magnesium monoxide (Fm-3m, No. 225), Ga-B pair (Ga_Mg–B_Mg), charge +2, atom: B with 3 O at 1.41 Å and 3 Mg at 2.44 Å, part of the defect / r²SCAN / net Bader charge on B in the ground state 2.36 e
dinickel silicide (Pnma, No. 62), interstitial B atom (B_i), other low-energy B site, coordination shell 6 Ni + 3 Si, distance to nearest ideal Si position 1.30 Å / r²SCAN / Bader charge on B -0.84 e / boron atomic volume V from Bader partitioning 8.2 Å³
AlCTa2 (P63/mmc, No. 194), diffusion of interstitial B, B on the C site with that atom kicked out in the ground state, at the highest saddle point for 3D diffusion, where B has 2 C and 1 Ta neighbors / r²SCAN / Bader charge on B -0.20 e / boron atomic volume V from Bader partitioning 7.5 Å³
N3Nb4 (I4/mmm, No. 139), diffusion of interstitial B, on the way B takes a site of N and pushes that atom out, at the highest saddle for diffusion within the (001) plane, B next to 6 Nb, host N displaced off the lattice sites / r²SCAN / Bader charge on B -1.10 e / boron atomic volume V from Bader partitioning 10.2 Å³